Calculated properties

BS2 in P21/c, Br on S's site, site 4e at 0.24 0.03 0.27, in the growth that favours it most; r2SCAN+rVV10 with HSE06 band edges; formation energy with Fermi level in mid gap 2.52 eV
molybdenite (molybdenum disulfide) in P6_3/mmc, H-for-S substitution (HS), at the defect's most favorable μ limit; r2SCAN+rVV10 with HSE06 band edges; formation energy with Fermi level in mid gap 1.92 eV